First-principles data

Formula  System  Theory  Remark  Result
N2H4* → NH2NH* + H* on Ir(111) precovered with 7.8 NH/nm²  1.03 nm² cell  RPBE//rev-vdW-DF2  any barrier to entering the layer is left out  energy of the transition state relative to the gas-phase reactant 1.18 eV
a-SiC:H (42 at.% H, Si40C44H60)  reaction Si-H + H2 → Si-H + H2 of one molecule with one Si-H bond, at one 1.49 Å bond picked for a low transition state, with the attacked Si bonded to 1 H and 3 C, and the leaving H to 1 Si  r²SCAN+rVV10  the glass is a bond-switching model  zero-point correction to the energy of the molecule beside the bond before it reacts (relative to the free gas and the empty glass) 0.09 eV
gaseous MoSCl4  name: tetrachlorosulfidomolybdenum  ωB97M-V//ωB97X-D3(BJ)  -  Cl 3p share of the orbital emptied by vertical ionization 99 %; root-mean-square radius of the orbital emptied by vertical ionization 2.3 Å
the reaction Rh(Me-amd)(CO)* → Rh(CO)* + Me-amd* on Si-terminated MnP-type RhSi(011) (axes b < a < c)  Me-amd: N,N'-dimethylacetamidinate  rev-vdW-DF2  -  Rh-N distance in the transition state (breaking bond) 3.05 Å; magnitude of the transition state's imaginary frequency (rigid slab) 79 cm-1; net Bader charge on the adsorbate in the transition state -1.10 e; zero-point correction to the forward barrier -0.01 eV
clean Pt(111) surface  reaction HfCp2Me2 → C12H15Hf* + H* (by C-H scission; HfCp2Me2 = bis(cyclopentadienyl)dimethylhafnium), 1.07 nm² cell  RPBE//r²SCAN+rVV10  r2SCAN+rVV10 missed its lab check on barriers; a lower, reacted state exists; its electronic state is in doubt  activation barrier (from the adsorbed state) 0.51 eV
gas-phase dissociative attachment (e + Ru(CO)5 → CO + Ru(CO)4⁻)  -  PBE0-D3(BJ)//ωB97X-D3(BJ)  not checked against measurements  thermochemical threshold energy at 0 K -0.49 eV
T-phase (P42/nmc) HfO2 (112) film with 8 layers of metal ions and vacuum on both sides  indexed on a 3.6 × 3.6 × 5.2 Å cell, with 4 H2O taken up on each face per 36 Å² cell  LDA on r²SCAN+rVV10 geometries  not checked against measurements  energy of the crystal that it was cut from relative to the bulk monoclinic (P21/c) phase 114.6 meV per cation
CCHCO on Cu(111)  -  r²SCAN+rVV10//rev-vdW-DF2  the same calculation in rev-vdW-DF2 missed its lab check  formation energy (against CH4(g), H2O(g) and H2(g)) 6.57 eV
a-SiO2 with a surface OH coverage of 4.1 per nm²  reaction [C4H9O3P]H* + Hf(OtBu)4 → [C4H9O3P]Hf(OtBu)3* + tBuOH (Hf(OtBu)4 = tetrakis(tert-butoxo)hafnium) at a full inhibitor layer of butylphosphonic acid (bound by BuPO3H2 + OH* → PC4H10O3* + H2O; 3.4 per nm²), 1.45 nm² cell, gas at 10 Pa  transition-state theory on optB88-vdW//r²SCAN+rVV10  not checked against measurements; a chelated product may be lower; crowded by its periodic images; from a constrained structure, not a true saddle; one patch of a glass that a learned potential made; the slab has a lower form; the top may be a constrained point on the way into the layer; with estimated vibrations  log10 of the net rate per site in s⁻¹, ignoring competing reactions (150 °C) 2.0; log10 of the net rate per site in s⁻¹, ignoring competing reactions (250 °C) 0.0; log10 of the net rate per site in s⁻¹, ignoring competing reactions (350 °C) -1.3
bare TiN(100) surface  reaction [C4H9O3P]H* + RuO4 → [C4H9O3P]ORuO2(OH)* at a full inhibitor layer of butylphosphonic acid (bound by BuPO3H2 → PC4H10O3* + ½ H2; 5.6 per nm²), 1.78 nm² cell  optB88-vdW//r²SCAN+rVV10  not checked against measurements; an unconfirmed saddle; its electronic state is in doubt  transition-state energy (relative to the separated reactants) 0.63 eV
diamond (carbon)  B in an interstitial position (B_i), charge -1  DFT-PBEsol  from a small supercell, whose images affect the defect strongly  distance from B to C (the 2 nearest C) 1.58 Å; stretching force constant between B and C (the 2 nearest C) 16.3 eV/Å²; distance from B to C (the 3rd nearest C) 1.58 Å; stretching force constant between B and C (the 3rd nearest C) 14.7 eV/Å²; distance from B to C (the 4th nearest C) 1.61 Å; stretching force constant between B and C (the 4th nearest C) 12.3 eV/Å²
the reaction (EtCp)* → cyclo[C(CH2CH3)CCHCHCH]* + H* on Ru(10-15)  -  r²SCAN+rVV10//rev-vdW-DF2  not checked against measurements  reaction energy (each species adsorbed separately) -0.42 eV